Simulation summary

- 3C-SiC (F-43m): PBEsol (partly with r2SCAN force constants) + Boltzmann transport (3- and 4-phonon scattering) (remark: only informally compared with measurements) phonon thermal conductivity of the isotopically pure crystal at room temperature 562 W m⁻¹ K⁻¹